Computed values

We ran PBEsol ΔSCF on r2SCAN+rVV10 geometries on an O atom (in C2H4O2; bonded to C, and to Si of the surface; accepting an H bond from O) of reacted acetic acid (turned into C3H7O2 (with CH3 from the slab, on Si)) on α-cristobalite SiO2(101) with OSiMe3 and OH coverages of 2.4 and 2.4 nm⁻² (adsorbed at a surface density of 0.61 × 10¹⁴ per cm²) (remark: its lab check passed, but had no case like this; one of several forms of this termination; other products may be lower) and found that its O 1s core-level binding energy (CLBE, from the surface's pre-adsorption vacuum level, aligned to one measured peak) is 536.94 eV and its O 1s CLS relative to the substrate component is -0.29 eV.